Simulation summary

Compound & Case & Method & Remark & Result \\
\hline
unsupported 6-cation-layer ZrO$_{2}$ (010) slab cleaved from the monoclinic P21/c phase & with 2 × (O replaced by NH) on each face per 27 Å² cell & r2SCAN+rVV10 & not checked against measurements; sensitive to the arrangement of H; the k-mesh can miss a band edge & ionization energy averaged over both surfaces 5.95 eV; χ (mean of both faces) 2.01 eV; calculated energy gap (counting any surface states) 3.94 eV \\
vacuum-separated Hf$_{0.5}$Zr$_{0.5}$O$_{2}$ (100) slab containing 7 cation planes and constructed from the tetragonal structure (space group P42/nmc) & indexed on a 3.6 × 3.6 × 5.2 Å cell, Hf and Zr in alternate planes, bare & one-shot HSE06 on r2SCAN+rVV10 orbitals and geometries & not checked against measurements; the film left that phase as it relaxed, and what it became depends on the search; the k-mesh can miss a band edge & ionization energy averaged over both surfaces 6.43 eV; χ (mean of both faces) 1.40 eV; calculated energy gap (counting any surface states) 5.03 eV \\
vacuum-separated HfO$_{2}$ (100) slab containing 8 cation planes and constructed from the tetragonal structure (space group P42/nmc) & indexed on a 3.6 × 3.6 × 5.2 Å cell, with 1 × (O replaced by 2 F) on each face per 37 Å² cell & r2SCAN+rVV10 & not checked against measurements; it may have no barrier to the lower form; only metastable; the k-mesh can miss a band edge & ionisation energy I measured to the upper of the slab's two vacuum levels 8.96 eV; ionisation energy on the lower-vacuum-level side 8.33 eV; E$_{vac}$ − E$_{CBM}$ at the surface with the higher vacuum level 4.26 eV; electron affinity of the surface with the lower vacuum level 3.63 eV; calculated energy gap (counting any surface states) 4.70 eV \\